DFT results

TaLu₂LaO₇ (Cmcm) / PBEsol / E_f -3.5 eV atom⁻¹
SnSeHBr (R3m) / RPA@r2SCAN / E_f 0.1 eV atom⁻¹
Cu₃RuTi₄ (Pmm2) / PBEsol / E_f -0.2 eV atom⁻¹
ZnHgGe2P3As (P1) / HSE06 (remark: doubtful: it includes the strain energy of another functional's geometry) / E_f -0.1 eV atom⁻¹
Sn4Pb (P-3m1) / WC / E_f 0.0 eV atom⁻¹
ordered HfV₃Si₀.₅Ge₁.₅ (C2) / PBEsol / E_f -0.3 eV atom⁻¹
4H-SiC (P6₃mc), started as P63mc / OFR2 / E_f -0.3 eV atom⁻¹ [experimental value: formation enthalpy -66.6 kJ/mol (4H)]
Cu₇Cr (Fm3̄m) / PBEsol / E_f 0.1 eV atom⁻¹
NiSeTe (P213) / SCAN (remark: doubtful: it includes the strain energy of another functional's geometry) / E_f -0.2 eV atom⁻¹
ordered In₀.₂Ga₀.₈As₀.₆P₀.₄ (R3m) / PET-OMat-S (machine-learned potential) / E_f -0.3 eV atom⁻¹
Pt2NiGe (Fmmm) / r2SCAN / E_f -0.3 eV atom⁻¹
CuAg₈Sb₃ (P3m1) / SevenNet-0 (machine-learned potential) / E_f 0.2 eV atom⁻¹
Hg₂TlNaSb₂ (P3̄m1) / r2SCAN / E_f -0.2 eV atom⁻¹
WZnN₂ (P6₃mc) / PBEsol / E_f -0.5 eV atom⁻¹
InTi₄C₂O (P6̄m2) / HSE06 / E_f -1.3 eV atom⁻¹
Ta2TiGe3C6 (P3m1) / PBEsol / E_f 0.3 eV atom⁻¹
Ir₄FeBa₂Ge₃ (P4̄m2) / PBEsol / E_f -0.4 eV atom⁻¹
PdCoSi₂ (Pmc2₁) / r2SCAN / E_f -0.5 eV atom⁻¹
ordered MgGeSb₁.₅P₀.₅ (C2) / r2SCAN-L (remark: doubtful: it includes the strain energy of another functional's geometry) / E_f -0.2 eV atom⁻¹
MoIr3Pt4 (I4/mmm) / WC (remark: doubtful: it includes the strain energy of another functional's geometry) / E_f 0.0 eV atom⁻¹
Ca3Ag2Ga (P4/mmm) / HSE06 / E_f -0.3 eV atom⁻¹
ordered Al₀.₈Ga₀.₂N (I4̄) / PBEsol+D3 / E_f -1.5 eV atom⁻¹
Ti₅Co₆Ta (Cmmm) / vdW-DF (remark: doubtful: it includes the strain energy of another functional's geometry) / E_f -0.3 eV atom⁻¹
ZrTe₅ (Cmcm) / rev-vdW-DF2 / E_f -0.5 eV atom⁻¹
AuCuIn2Pb4 (P3m1) / PET-MAD-S 1.6 (machine-learned potential) / E_f 0.0 eV atom⁻¹
Au₅PtMnFe (Pmm2) / HSE06 / E_f -0.2 eV atom⁻¹
Mo₁₃Zr₃ (Amm2) / PBEsol / E_f 0.0 eV atom⁻¹
Al₃PAsSb (P3m1) / PET-OMat-S (machine-learned potential) / E_f -0.4 eV atom⁻¹
RhIrBaO₆ (P3̄1m) / MACE-MPA-0 (machine-learned potential) / E_f -1.4 eV atom⁻¹
CuPt₄Ir₃ (P4/mmm) / r2SCAN / E_f 0.1 eV atom⁻¹
FeRh4Zn2Sn (P4/mmm) / PBEsol / E_f -0.4 eV atom⁻¹
ordered Mo₀.₅W₀.₅CuRh (Imm2) / PET-OMat-S (machine-learned potential) / E_f 0.2 eV atom⁻¹